K<sub>3</sub>BaSe<sub>2</sub>I [P4/mmm]
functional: GGA-PBEsol
remark: doubtful
mean long-wavelength refractive index: 1.993